Calculated properties

* MnRh2Al(110) surface (Fm-3m, #225), 6.3 Å film: r2SCAN+rVV10 (remark: doubtful) spin polarization near EF 49.48 %
* ordered Hf0.4Zr0.6N (I4/mmm, #139): hybrid DFT (HSE06) calculated VBM–CBM gap 0.00 eV